Computed values

We ran HISS on a regular Si-Si bond with 2 added Cl in the interfacial region of nitrided SiO2 on Si(001) (1.2 Å from interface 1 on the Si side) (remark: one site in one model; includes a wider rearrangement of the stack; the defect moves or rebonds away from this site; the same calculation in HSE06 missed its lab check) and found that its defect level (+2/0) above EV of silicon is 0.14 eV.
When an N vacancy near the interface of Si3N4 on Si(001) (0.3 Å into the amorphous Si3N4 from interface 1) is calculated with TASK (remark: one site in one model; the carrier is trapped on other atoms nearby; the defect moves or rebonds away from this site; the same calculation in HSE06 missed its lab check), the defect level (0/-1) above EV of silicon is 0.38 eV.
We ran HISS on substitutional S on the Si site with added H near the Si4O5N2/Si(001) interface (2.9 Å from interface 1 on the Si side) (remark: one site in one model; the same calculation in HSE06 missed its lab check) and found that its defect level (+1/0) above EV of silicon is 1.33 eV.
When oxygen vacancy near the interface of silicon (001) with Si2N2O (d = 4.0 Å from interface 1 into a-Si2N2O, local coordination 2 × Si) is calculated with HISS (remark: one site in one model; one charge is only metastable; the same calculation in HSE06 missed its lab check), the defect level (+2/0) above EV of silicon is -0.29 eV and the defect level (+1/0) above EV of silicon is -1.02 eV.
We ran HISS on a single Si vacancy in the near-interface region of HfO2 on (001)-oriented Si (0.3 Å into the Si from interface 2, the lower (001) face of Si against HfO2, at a site bonded to 2 O + 2 Si) (remark: one site in one model; one charge is only metastable; includes a wider rearrangement of the stack; not converged with the cell's size; the same calculation in HSE06 missed its lab check) and found that its defect level (0/-2) above EV of silicon is 1.62 eV, its defect level (-1/-2) above EV of silicon is 1.64 eV and its defect level (-2/-3) above EV of silicon is 2.41 eV.
We ran HISS on interstitial H near the interface of HfO2/SiO2 on Si(110) (0.1 Å into the Si from interface 1, the upper (110) face of Si against SiO2, bonded to 1 O at charge +1, bonded to 1 Si at charge -1) (remark: one site in one model; its depth differs with its charge; the same calculation in HSE06 missed its lab check) and found that its defect level (+1/-1) above EV of silicon is 1.28 eV.
When near-interface V_O in a Hf0.5Zr0.5O2/SiO2/Si(001) heterostructure (0.9 Å into amorphous SiO2 from interface 2, the first SiO2/Hf0.5Zr0.5O2 interface, site bonded to 1 Si + 1 Zr) is calculated with r²SCAN (remark: one site in one model; one charge is only metastable; the same calculation in HSE06 missed its lab check), the defect level (+1/0) above EV of silicon is -0.21 eV.